DFT results

transition-state theory on optB88-vdW//r2SCAN+rVV10 gives the reaction O-H* + Si(nBu)(OH)3 → O-Si(nBu)(OH)2* + H2O (Si(nBu)(OH)3 = butyltrihydroxysilane) on amorphous SiO2 with 4.1 OH per nm² (1.45 nm² cell, gas at 10 Pa) (remark: r2SCAN+rVV10 missed its lab check on sticking probabilities; one patch of a glass that a learned potential made; the slab has a lower form; with estimated vibrations) a log10 of the net rate per site in s⁻¹ at 150 °C, for this reaction in the absence of competing ones of -2.8, a log10 of the net rate per site in s⁻¹ at 250 °C, for this reaction in the absence of competing ones of -1.5, a log10 of the net rate per site in s⁻¹ at 350 °C, for this reaction in the absence of competing ones of -1.9 and a log10 of the net rate per site in s⁻¹ at 450 °C, for this reaction in the absence of competing ones of -2.1.